Simulation summary

Formula; Symmetry; System; Functional; Remark; Result
monoclinic Sc6N5; C2/m, monoclinic; -; r2SCAN meta-GGA; -; "elongation of the equilibrium shape 1; flatness of the equilibrium shape 1; share of the equilibrium shape on its main form of face 67 %; mean surface energy of the equilibrium shape 1.37 J/m²; formation energy of a 5 nm particle -1.842 eV per atom; sphericity of the equilibrium shape 0.81"
orthorhombic PbTiO3 (lead titanium oxide); Pbam, orthorhombic; (021) slab; band alignment (HSE06, as a correction to r2SCAN); "about 0.3 eV less on a face of like energy; the crystal distorts in a learned potential"; barrier for holes from GaAs by HSE06 1.38 eV